Computed values

Within PET-MAD-S 1.6 (machine-learned potential), TiNbZn₂ (space group P4/mmm, no. 123) (-2% [100] uniaxial strain) is found to have a lowest zone-center optical phonon frequency (negative if imaginary) of 162.3 1/cm.